First-principles data

MACE-MPA-0 (machine-learned potential) gives ordered Hf₀.₂₅Zr₀.₅Ti₀.₂₅Se₂ (space group #121) a heat of formation of -1.01 eV/atom.

LDA predicts that HfOTe (space group #156) (remark: doubtful: it includes the strain energy of another functional's geometry) has a heat of formation of -2.06 eV/atom.

PET-OMat-S (machine-learned potential) gives the silver thallium selenide AgTlSe₂ (space group #166) a heat of formation of -0.14 eV/atom.

SCAN predicts that the barium titanium sulfide BaTiS₃ (space group #221) has a heat of formation of -1.89 eV/atom.

rev-vdW-DF2 predicts that AlBN₂ (space group #164) has a heat of formation of -0.53 eV/atom.

PBE gives the silver copper indium selenide AgCuIn₂Se₄ (space group #40) a heat of formation of -0.39 eV/atom.

PBEsol gives Ta₃Co₈Al intermetallic (space group #160) a heat of formation of -0.27 eV/atom.

PET-OMAD-S (machine-learned potential) predicts that 1T-TaTe₂ (space group #164) (remark: doubtful: it includes the strain energy of another functional's geometry) has a heat of formation of -0.32 eV/atom.

PBEsol gives the zirconium niobium tin antimonide Zr₃Nb₃SnSb (space group #146) a heat of formation of -0.31 eV/atom.

PET-OMAD-S (machine-learned potential) predicts that Pb₃Zn₃S₅Te (space group #156) has a heat of formation of -0.44 eV/atom.

PBE+D3(BJ) gives 2Ha-TaSe₂ a heat of formation of -0.80 eV/atom.

PET-OMat-S+D3(BJ) (machine-learned potential) predicts that Ga2InN3 (space group P-3m1) has a heat of formation of -0.04 eV/atom.